Simulation summary

According to r²SCAN, substitutional Be on the Zr site (BeZr) in ordered Hf$_{0.5}$Zr$_{0.5}$O$_2$ [P$\bar{1}$] (atomically ordered alloy) (remark: this charge state isn't settled) has a distance from the Be atom to its nearest neighbour, O (charge +2) of 1.58 Å, a displacement of the Be atom from the lattice site (charge +2) of 1.12 Å, a distance from the Be atom to its nearest neighbour, O (charge +1) of 1.54 Å and a displacement of the Be atom from the lattice site (charge +1) of 1.23 Å.